Simulation summary

Compound & Space group & System & Method & Remark & Result \\
\hline
c-In$_{2}$O$_{3}$ & - & substitutional copper impurity at the indium site (Cu$_{In}$), In site with 6 O ligands, mean bond length 2.19 Å, net spin moment 2 μB when the charge is 0 and 1 μB when it is -1, metastable geometry at charge 0 & HSE06 & such barriers missed their lab check, and real ones can be far lower & non-radiative electron-capture barrier by Marcus theory, starting from charge state 0 0.02 eV \\
4H-SiC & P63mc & B on Si's site next to a vacancy of C, on the hexagonal site of C and the quasi-cubic site of Si, net spin 0 μB at charge +1 and 1 μB at charge 0, in a metastable form at charge +1 & DD-r²SCAN & such barriers missed their lab check, and real ones can be far lower & non-radiative electron-capture barrier by Marcus theory, starting from charge state +1 0.33 eV; hole capture barrier E$_{b}$ (classical, CCD, initial charge state q = 0) 1.94 eV; non-radiative hole-capture barrier by Marcus theory, starting from charge state 0 1.48 eV \\
α-quartz SiO$_{2}$ & P3$_{2}$21 & phosphorus–vacancy complex (P$_{Si}$–V$_{O}$), spin state with total moment 0 μB for defect charge +3 and 1 μB for defect charge +2, metastable form of the defect at charge +2 & HISS & it has rearranged away from the named sites; the pair isn't bound at some charges; an unsure charge correction; other motions may carry the capture; the carrier changes its orbital on the way; such barriers missed their lab check, and real ones can be far lower & non-radiative electron-capture barrier by Marcus theory, starting from charge state +3 0.73 eV \\
GaP & - & substitutional gold impurity at the gallium site (Au$_{Ga}$), total spin moment of 1 μB in the -1 charge state and 0 μB in the -2 charge state & DD-r²SCAN & such barriers missed their lab check, and real ones can be far lower & non-radiative electron-capture barrier by Marcus theory, starting from charge state -1 2.25 eV; non-radiative hole-capture barrier by Marcus theory, starting from charge state -2 1.49 eV \\
monoclinic HfO2 & P21/c & Au on Hf's site, net spin 1 μB at charge -4 and 0 μB at charge -5 & DD-r²SCAN & it has rearranged away from the named sites; one charge is never the lowest (negative U); an unsure charge correction; the host also self-traps holes; such barriers missed their lab check, and real ones can be far lower & non-radiative hole-capture barrier by Marcus theory, starting from charge state -5 2.10 eV \\
alpha-Al2O3 & R-3c & interstitial Ru, net spin 0 μB at charge +2 and 1 μB at charge +1 & DD-r²SCAN & the carrier changes its orbital on the way; such barriers missed their lab check, and real ones can be far lower & non-radiative electron-capture barrier by Marcus theory, starting from charge state +2 0.51 eV \\
GaN & - & tungsten interstitial (W$_{i}$), spin state with total moment 2 μB for defect charge +2 and 1 μB for defect charge +1, metastable form of the defect at charge +1 & HISS & such barriers missed their lab check, and real ones can be far lower & non-radiative electron-capture barrier by Marcus theory, starting from charge state +2 0.00 eV \\
monoclinic Ga$_{2}$O$_{3}$ & - & substitutional carbon impurity at the oxygen site (C$_{O}$), O site with 3 Ga ligands, mean bond length 1.87 Å, net spin moment 0 μB when the charge is 0 and 1 μB when it is -1 & r²SCAN & other motions may carry the capture; one vibration describes it poorly; the host also self-traps holes; from an extrapolated curve; such barriers missed their lab check, and real ones can be far lower & non-radiative hole-capture barrier by Marcus theory, starting from charge state -1 0.07 eV \\
diamond cubic Si & Fd-3m & Pt on Si's site next to interstitial H, net spin 0 μB at charge +1 and 1 μB at charge 0 & HISS & other motions may carry the capture; one vibration describes it poorly; such barriers missed their lab check, and real ones can be far lower & non-radiative hole-capture barrier by Marcus theory, starting from charge state 0 0.07 eV \\
zinc-blende SiGe & F-43m & substitutional nickel impurity at the silicon site (Ni$_{Si}$), ordered alloy, total magnetic moment 2 μB for q = 0 and 1 μB for q = -1 & HISS & the same atoms are lower as another defect; the spin is unsure; such barriers missed their lab check, and real ones can be far lower & non-radiative hole-capture barrier by Marcus theory, starting from charge state -1 0.13 eV \\
β-Si$_{3}$N$_{4}$ & - & silicon–vacancy complex (Si$_{N}$–V$_{N}$), at N sites with 3 Si neighbors (average 1.73 Å) and 3 Si neighbors (average 1.74 Å), spin moment 0 μB in the +2 charge state and 1 μB in the +1 charge state, with the +2 charge state in a metastable structure & HSE06 & such barriers missed their lab check, and real ones can be far lower & non-radiative electron-capture barrier by Marcus theory, starting from charge state +2 2.50 eV; hole capture barrier E$_{b}$ (classical, CCD, initial charge state q = +1) 0.06 eV; non-radiative hole-capture barrier by Marcus theory, starting from charge state +1 0.04 eV \\
GaAs & - & arsenic-site vacancy (V$_{As}$), total spin moment of 1 μB in the 0 charge state and 0 μB in the -1 charge state & DD-r²SCAN & one charge is never the lowest (negative U); one vibration describes it poorly; from an extrapolated curve; such barriers missed their lab check, and real ones can be far lower & non-radiative electron-capture barrier by Marcus theory, starting from charge state 0 0.00 eV; hole capture barrier E$_{b}$ (classical, CCD, initial charge state q = -1) 0.13 eV; non-radiative hole-capture barrier by Marcus theory, starting from charge state -1 0.01 eV \\